Compound & Space group & Method & Remark & Mean electronic relative permittivity & Long-wavelength refractive index (mean over directions) \\
\hline
Lu$_{4}$N$_{2}$O$_{3}$ & #12 & r²SCAN & - & 5.048 & 2.247 \\
Cd$_{4}$Be$_{2}$STe$_{5}$ & #156 & PBEsol & doubtful & 8.385 & 2.896 \\